Calculated properties

Task: estimate the rev-vdW-DF2 result for the reaction Ru(CH3NC(CH3)NCH2)(Me-amd)(CO)2* → Ru(Me-amd)(CO)2* + CH3NC(CH3)NCH2* on Ru(10-15) (Me-amd: N,N'-dimethylacetamidinate) (remark: this method puts whole depositions too far uphill).
Answer: reaction energy (each species adsorbed separately) -1.42 eV

Task: estimate the optB88-vdW//rev-vdW-DF2 result for the reaction C2H2* → 2 CH* on Mo(321) (remark: not checked against measurements).
Answer: reaction energy (each species adsorbed separately) 0.19 eV